| crystal | space group | case | method | remark | result |
|---|---|---|---|---|---|
| GeSiSe3 | C2/m | phosphorus-for-silicon substitution (P_Si) | DD-RSH-CAM | - | ε(+1/−1) − E_v 0.80 eV; E_c − ε(+1/−1) 0.98 eV |
| ZrSiO4 | I41/amd | fluorine–yttrium complex (F_O–Y_Zr) | DFT (r2SCAN) | the host may rearrange around F_O–Y_Zr(-2) | ε(0/−2) − E_v 4.95 eV |